Simulation summary

With PBEsol ΔSCF on r2SCAN+rVV10 geometries, we obtain for a surface W atom (bonded to 10 W, and to Ti of the adsorbate; level with the adsorbate-free surface's top heavy atom; one of 2 alike) beside the adsorbed product of the step TiCl2* → TiCl* + Cl* (earlier: TiCl4 dissociates at its bond to Cl, then the fragment gives Cl to the face) on clean W(110) (θ = 0.88 nm⁻²) (remark: its lab check passed, but had no case like this; the product may have lower forms) a core-level W 4f7/2 binding energy (from the Fermi level, calibrated to one measured line) of 30.93 eV and a core-level W 4f7/2 binding-energy shift (relative to the substrate's own line) of -0.46 eV.